Computed values

CCSD(T) with measured sublimation enthalpies run on reaction Ir(hfac)(CO)2(g) + 5/2 CH3OH(g) → Ir(s) + 5/2 CHCF(g) + 2 CO2(g) + 5/2 HCHO(g) + 7/2 HF(g), hfac: hexafluoroacetylacetonate finished: ΔHr at 298 K = 6.82 eV
CCSD(T) with measured sublimation enthalpies and rev-vdW-DF2's formation energy of the solid run on the reaction Ti(N(CH3)2)2Cl2(g) + 8 SiH2I2(g) → TiSi2(s) + 4 SiI4(g) + 2 CH3NCH2(g) + 2 SiH3Cl(g) + 6 H2(g) finished: ΔHr at 298 K = 2.00 eV
ωB97M-V with measured sublimation enthalpies run on reaction Ru(cymene)(chd)(g) → Ru(s) + cymene(g) + C6H6(g) + H2(g), chd: 1,3-cyclohexadiene, cymene: p-cymene (remark: this method missed its lab check) finished: ΔHr at 298 K = -1.27 eV
ωB97M(2) with measured sublimation enthalpies run on reaction Ni(tmeda)Cl2(g) + 2 AlH3(N(CH3)3)(g) → Ni(s) + 2 AlCl(g) + 2 N(CH3)3(g) + 2 C2H2(g) + 2 HCN(g) + 8 H2(g), tmeda: tetramethylethylenediamine (remark: the same calculation in ωB97M-V missed its lab check) finished: ΔHr at 298 K = 10.51 eV
ωB97M-V with measured sublimation enthalpies run on the reaction 2 AlH3(N(CH3)3)(g) + 2 WOCl4(g) → W(s) + WO2Cl2(g) + 2 AlCl3(g) + 2 N(CH3)3(g) + 3 H2(g) (remark: this method missed its lab check) finished: ΔHr at 298 K = -5.53 eV
ωB97M-V with measured sublimation enthalpies and rev-vdW-DF2's formation energy of the solid run on reaction Ni(iPr-dad)2(g) + 2 H2(g) + 2 SiH4(g) → NiSi2(s) + 8 C2H4(g) + 4 NH3(g), iPr-dad: 1,4-diisopropyl-1,4-diazabutadiene (remark: this method missed its lab check) finished: ΔHr at 298 K = 0.61 eV